When SiH2(NHtBu)2 adsorbed on hydroxylated bixbyite In2O3(111), with 3.4 bridging OH per nm² (not dissociated, surface concentration 0.56E14 cm-2) is calculated with r2SCAN+rVV10 (remark: at best metastable, as a reacted form is lower in r2SCAN+rVV10), the d$_{min}$(N_ads-In_surf) is 2.33 Å, the d$_{min}$(Si_ads-O_surf) is 1.73 Å, the shortest H-bond distance r(H···O), adsorbate N-H donor is 2.08 Å, the largest change in silicon-nitrogen bond length on adsorption is 0.141 Å, the largest change in silicon-hydrogen bond length on adsorption is 0.063 Å and the largest change in carbon-nitrogen bond length on adsorption is 0.032 Å.